DFT results

Ba3Au3Ag2 in #11, Pd_Ag, substituted fraction x = 1/8 / r²SCAN / lattice parameter a: 4.777 Å / b lattice parameter: 16.94 Å / lattice parameter c: 6.402 Å / average bond length at the dopant site (10 nearest neighbors): 3.286 Å / relative change in mean atomic volume: -0.400 %
In2AlAs3 in #186, (10-10) surface, film thickness 10.9 Å / LDA / VBM depth below vacuum: 5.11 eV
Sc6RuP2 in #157, neutral H_i, 27-atom simulation cell / r²SCAN / electronic density of states near the Fermi level (within about 0.4 eV): 0.837 states/eV per atom
Ti6N5 in #12, (110) surface, film thickness 12.8 Å / r²SCAN / workfunction: 3.29 eV
RhAl8 in #139, (100) surface, film thickness 16.8 Å / PBEsol / E_surf: 1.18 J m-2
Mg4Zr5 in #139, (100) surface, film thickness 14.1 Å / HSE12s / workfunction: 3.27 eV
RbAu2AsS4 in #23, (100) surface, film thickness 9.3 Å / PBEsol / VBM depth below vacuum: 5.16 eV
Tl6Cd2BiSb in #6 / LDA (remark: doubtful: it includes the strain energy of another functional's geometry) / excess enthalpy over a mechanical mixture of P21/m Tl3CdBi and P21/m Tl3CdSb: 1.775 meV per atom